Calculated properties

crystal & space group & functional & formation energy [eV/atom] \\
\hline
Bi2SbTe3 & P-3m1 & r2SCAN+rVV10 & -0.22 \\